Calculated properties

Q: What does r²SCAN on HSE06 geometries give for a Mg–F defect pair (Mg(Si)–F(i)) in 4H-SiC (4H polytype, charge +1, spin 1, on the quasi-cubic site of Si, about Cs symmetry, nucleus: Si with 4 C at 1.85 to 1.95 Å and 1 Mg at 2.58 Å, 1.87 Å from the atom with the most spin, mean of 2 alike) (remark: the isotropic part lacks core polarization)?
A: The isotropic hyperfine interaction with the ²⁹Si nucleus is 12.8 MHz and the ²⁹Si dipolar hyperfine coupling T (A∥ = a_iso + 2T) is -0.55 MHz.